With PBEsol, we obtain for TiTaRuAl in Pmmm a bulk modulus K of 187 GPa. Calculations on MoGeSi in Cmmm with PET-OMat-S (machine-learned potential) yield a bulk modulus K of 177 GPa. With PBEsol, we obtain for Cd2Zn5Te7 in R3m a bulk modulus K of 47 GPa. With PBEsol, we obtain for Ca2Rh in I4/mmm a bulk modulus K of 33 GPa.